First-principles data

* (CH₃)₂NNH₂ on the (110) surface of molybdenum precovered with 4.5 N(CH₃)₂ species per nm², 1.12 nm² cell: rev-vdW-DF2 (remark: the layer rearranges into a higher form than its reference, and a lower one may exist) net Bader charge of the adsorbate -0.01 e, ΔΦ_ads -0.38 eV, largest harmonic frequency of the adsorbed species 3298 cm^-1
* amorphous ternary oxide containing indium and gallium in a mole ratio of 1 to 2, O atom (neighbours Ga at 1.85 Å (which has 4 O), Ga at 1.98 Å (4 O), In at 2.13 Å (6 O); 3.9 Å from the defect) at an O vacancy holding one H (charge 0; as H on metal; the missing O was bonded to 4 Ga; nearest metals Ga at 1.7 Å, Ga at 2.0 Å, Ga at 2.1 Å, Ga at 2.1 Å and Ga at 3.3 Å): LAK on r2SCAN geometries (remark: not checked against measurements; a learned potential made the glass; this form is never the stable one in HSE06) A_iso(¹⁷O) -70.1 MHz, ¹⁷O hyperfine coupling A_xx (smallest-magnitude principal value) -58.6 MHz, ¹⁷O hyperfine tensor eigenvalue of second-largest magnitude -58.9 MHz, oxygen-17 principal hyperfine parameter A of largest magnitude -92.9 MHz
* the aqueous cleavage of the Si-Ge bond of SiH2(GeH3)-GeH3 (a cluster model of SiGe) by HF2⁻, no further explicit waters, etchant at 1 mol/L, associative path: ωB97M-V/SMD//B3LYP-D4 (remark: this method missed its lab check; with so few waters the separated reactants lie too high, so the etchant seems too reactive) ΔG of the product complex vs. separated reactants (25 °C) -67.4 kJ mol⁻¹
* (101) surface of α-cristobalite SiO₂ with 4.9 Q³ silanols per nm², reaction O-SiH(NMe2)2* + NH3 → O-Si(NH2)(NMe2)2* + H2 (co-reactant's ligand exchange; following O-H* + SiH(NMe2)3 → O-SiH(NMe2)2* + HNMe2; the grafted Si is bonded to one O of the surface), 1.63 nm² cell: transition-state theory on HSE06-D3(BJ)//r2SCAN+rVV10 (remark: r2SCAN+rVV10 missed its lab check on barriers; a higher saddle may lie on the way) common logarithm of the rate coefficient in s⁻¹ for reaction from the adsorbed state at T = 300 °C -2.8, common logarithm of the rate coefficient in s⁻¹ for reaction from the adsorbed state at T = 400 °C -0.7
* H-saturated diamond(100)-(2×1) dimer rows, one H per dimer atom, etch step (*C)2(*CH)CH + F2(g) → (*C)(*CH)CHF + *CF (F2 breaking the C-C back bond), 1.01 nm² cell: rev-vdW-DF2//r2SCAN+rVV10 (remark: not checked against measurements; other bonds change too) E(product) − E(separated reactants) 0.69 eV
* SnAg₃ (space group #59), D0a structure, axes b < c < a, in shear on (010) along [100], other stresses relaxed: GGA-PBEsol Cauchy shear stress at 12% shear strain 2.74 GPa, Cauchy shear stress at 14% shear strain 2.69 GPa, Cauchy shear stress at 17.5% shear strain 2.49 GPa
* V_Si near the SiO₂/Si₀.₇₅Ge₀.₂₅(110) interface (Si₀.₇₅Ge₀.₂₅ pseudomorphic to Si), 4.7 Å into the Si0.75Ge0.25 from interface 1, at a site bonded to 1 Ge + 3 Si, Fermi level at the VBM of Si0.75Ge0.25, against Si: HISS (remark: one site in one model; not checked against measurements) E^f (q = 0) 4.01 eV, E^f (q = -1) 4.87 eV, E^f (q = -2) 6.07 eV
* α-alumina, Hf(Al)–Hf(Al) complex, charge +1, spin 1/2, about D3 symmetry, nucleus: Al with 6 O at 1.83 to 2.00 Å, 3.51 Å from the atom with the most spin, mean of 6 alike: HSE06 hybrid DFT (remark: the isotropic part lacks core polarization) smallest-magnitude principal value of the ²⁷Al hyperfine tensor 1.76 MHz, aluminum-27 A-tensor principal value ranked second by magnitude 1.78 MHz, largest-magnitude principal component of A(²⁷Al) 2.88 MHz
* β-phase Si₃N₄ (0001) surface with areal densities of 6.0 NH₂/nm² and 6.0 NH/nm², gain peak (mostly the scissor of NH2 bonded to Si) in the infrared difference spectrum (after less before, reacting groups only, field normal to the surface, 20 cm-1 line width) of the step N-H* + HfCl4 → N-HfCl3* + HCl, 1.5 nm² cell: r2SCAN+rVV10 (remark: such values missed their lab check in r2SCAN+rVV10; the product may have lower forms) harmonic wavenumber 1559 cm^-1
* amorphous ternary oxide containing gallium and zinc in a mole ratio of 2 to 1, H atom (neighbours Ga at 1.56 Å (which has 3 O); nearest O at 2.66 and 2.70 Å) at an O vacancy holding one H (charge +1; as H on metal; the missing O was bonded to 3 Ga; nearest metals Ga at 1.6 Å, Ga at 2.7 Å, Ga at 3.2 Å, Ga at 3.4 Å and Zn at 3.4 Å): LAK on r2SCAN geometries (remark: such values missed their lab check, which had only other elements; a learned potential made the glass) quadrupolar coupling C_Q(²H) 0.075 MHz, EFG asymmetry parameter η 0.09
* bixbyite (Ia-3) In₂O₃ with a hydroxylated (111) face carrying bridging OH at an areal density of 3.4 nm⁻², C atom (in C2H5O; bonded to 3 H and C) of the adsorbed product of the step OH* + EtOH → OEt* + H2O, coverage 0.56 per nm²: r2SCAN ΔSCF on r2SCAN+rVV10 geometries (remark: not checked against measurements; the product may have lower forms) core-level shift of C 1s with respect to the C bonded to 3 H and C in gaseous ethanol -1.52 eV, initial-state part of the C 1s shift (relative to C bonded to 3 H and C in gaseous EtOH) -0.20 eV, final-state (screening) part of the C 1s shift (relative to C bonded to 3 H and C in gaseous EtOH) -1.32 eV
* amorphous In-Ga-Zn-O (In:Ga:Zn = 2:3:1), In atom (bonded to 6 O; 2.86 Å from the defect) at an O vacancy (charge 0; the missing O was bonded to 1 In and 2 Ga; nearest metals In at 1.6 Å, Ga at 1.8 Å, Ga at 2.1 Å, In at 2.9 Å and In at 3.6 Å): LAK on r2SCAN geometries (remark: such values missed their lab check, which had only other elements; a learned potential made the glass; the sign means little, as η is near 1) nuclear quadrupole interaction constant C_Q(¹¹⁵In) -58 MHz